{"formula": "Zr(NMe2)4 adsorbed on hydroxylated monoclinic HfO2(-111), with 2.3 terminal OH, 2.3 bridging OH and 2.3 H2O per nm²", "case": "coverage 0.76 per nm², reacted: ZrC8H26N4 (with H2 from the surface, on O)", "xc": "r2SCAN+rVV10", "remark": "not checked against measurements; other products may be lower", "reactive adsorption energy from the gas (negative if exothermic) [eV]": -2.08}